Computed values

Crystal & Space group & Case & Method & Remark & Result \\
\hline
monoclinic Ca6Se3S2 & C2/m & - & HSE06 & - & lowest zone-center optical phonon frequency (negative if imaginary) 108.2 cm-1 \\
rhombohedral PbMnF6 & R-3 & - & SevenNet-0 (machine-learned potential) & - & lowest zone-center optical phonon frequency (negative if imaginary) 72.43 cm-1 \\
Zr2CoNi & P21/m & - & r²SCAN & - & lowest zone-center optical phonon frequency (negative if imaginary) 91.42 cm-1 \\
monoclinic ordered Cs0.25Rb0.25K0.5I & P2/m & - & r²SCAN+D3(BJ)-ATM & - & lowest zone-center optical phonon frequency (negative if imaginary) 24.73 cm-1; average ε∞ 2.727; n_avg (long-wavelength limit, mean over directions) 1.651 \\
tetragonal NbAs & I4_1md & shear strain of +3.6% between the [100] and [001] directions & r²SCAN & - & lowest zone-center optical phonon frequency (negative if imaginary) 147.8 cm-1 \\
AuGeAs & P3m1 & - & r²SCAN & - & lowest zone-center optical phonon frequency (negative if imaginary) 105.9 cm-1 \\
rhombohedral NaBiTi2O6 & R3 & - & PBEsol & - & lowest zone-center optical phonon frequency (negative if imaginary) 101.2 cm-1 \\
tetragonal W2TaMo3 & P4mm & - & EAM (force field) & - & lowest zone-center optical phonon frequency (negative if imaginary) 85.72 cm-1 \\
NbAuAl2 & P4/mmm & - & r²SCAN & - & lowest zone-center optical phonon frequency (negative if imaginary) 80.80 cm-1 \\
cubic TiCr2Mn & F-43m & - & PBEsol & - & lowest zone-center optical phonon frequency (negative if imaginary) 267.7 cm-1 \\
h-BN & P63/mmc & +3% shear strain between [0001] and [1-100] & GFN1-xTB (tight binding) & - & lowest zone-center optical phonon frequency (negative if imaginary) 11.13 cm-1 \\
In2HfZn3 & P4/mmm & - & HSE06 & - & lowest zone-center optical phonon frequency (negative if imaginary) 47.71 cm-1 \\
trigonal W3VSi2C6 & P3m1 & under 10 GPa & r²SCAN & - & lowest zone-center optical phonon frequency (negative if imaginary) 33.10 cm-1 \\
tetragonal CdO & I4/m & ε_[100] = +2.4%, uniaxial & r²SCAN & - & lowest zone-center optical phonon frequency (negative if imaginary) 37.91 cm-1 \\
orthorhombic WCo & Pmma & under biaxial strain of +1.5% in the (001) plane, other dimensions fixed & r²SCAN & - & lowest zone-center optical phonon frequency (negative if imaginary) 60.57 cm-1 \\
orthorhombic In3Ga3NAs5 & Pmm2 & - & r²SCAN & - & lowest zone-center optical phonon frequency (negative if imaginary) -115.6 cm-1 \\
tetragonal Zn4SnSb & P4/mmm & - & PBEsol & - & lowest zone-center optical phonon frequency (negative if imaginary) 12.14 cm-1 \\
tetragonal BaMgO2 & P4/nmm & - & r²SCAN & - & lowest zone-center optical phonon frequency (negative if imaginary) 81.80 cm-1; average ε∞ 3.693; n_avg (long-wavelength limit, mean over directions) 1.922; optical birefringence (extraordinary minus ordinary) 0.050 \\
rhombohedral ScCuSe2 & R-3m & - & optPBE-vdW & - & lowest zone-center optical phonon frequency (negative if imaginary) 65.53 cm-1 \\
monoclinic ordered YInSe2.5S0.5 & Cm & ε_[001] = -3%, uniaxial & PET-OMat-S+D3(BJ) (machine-learned potential) & - & lowest zone-center optical phonon frequency (negative if imaginary) 24.80 cm-1 \\
monoclinic ScSeF & C2/m & - & HSE06+D3(BJ) & - & lowest zone-center optical phonon frequency (negative if imaginary) 89.71 cm-1 \\
cubic Be3ZnSe4 & P-43m & under 10 GPa & GFN1-xTB (tight binding) & - & lowest zone-center optical phonon frequency (negative if imaginary) 110.3 cm-1 \\
cubic Ba2IrZnO6 & Fm-3m & ε_biax = +1% in the (001) plane & r²SCAN & not the ground state & lowest zone-center optical phonon frequency (negative if imaginary) 110.0 cm-1 \\
MgI2 & R-3m & - & r²SCAN+D3(BJ) & - & lowest zone-center optical phonon frequency (negative if imaginary) 65.06 cm-1 \\
tetragonal HfRuCuSi2 & I-4m2 & - & HISS & - & lowest zone-center optical phonon frequency (negative if imaginary) 120.0 cm-1 \\
Ba3Lu4O9 & R32 & +1.8% shear strain between [11-20] and [1-100] & r²SCAN & - & lowest zone-center optical phonon frequency (negative if imaginary) 24.62 cm-1; average ε∞ 4.024; n_avg (long-wavelength limit, mean over directions) 2.006 \\
CrSnO4 & P213 & - & CHGNet 0.3.0 (machine-learned potential) & - & lowest zone-center optical phonon frequency (negative if imaginary) 29.32 cm-1 \\
trigonal HfSnSe2Te2 & P3m1 & - & rVV10 & - & lowest zone-center optical phonon frequency (negative if imaginary) 17.55 cm-1 \\
rhombohedral CrMo3Ru2 & R-3m & ε_biax = -2.4% in the (11-20) plane & HSE06 & - & lowest zone-center optical phonon frequency (negative if imaginary) 71.24 cm-1 \\
trigonal TiGe3C4 & P3m1 & - & GFN1-xTB (tight binding) & - & lowest zone-center optical phonon frequency (negative if imaginary) 86.79 cm-1 \\
rhombohedral ordered BeMgSe1.5Te0.5 & R3m & ε_[1-100] = +2%, uniaxial & r²SCAN & - & lowest zone-center optical phonon frequency (negative if imaginary) 29.16 cm-1; average ε∞ 5.222; n_avg (long-wavelength limit, mean over directions) 2.285 \\
monoclinic IrPdAl4 & C2/m & - & MACE-MPA-0 (machine-learned potential) & - & lowest zone-center optical phonon frequency (negative if imaginary) 59.48 cm-1 \\